Calculated properties

ZnInGa (F$\bar{4}$3m) by r2SCAN => number of electrons in occupied 4s states per Ga atom 1.4, E$_{F}$-referenced center of mass of the occupied Ga 4s partial DOS -5.80 eV, number of electrons in occupied 4p states per Ga atom 2.3, E$_{F}$-referenced center of mass of the occupied Ga 4p partial DOS -3.40 eV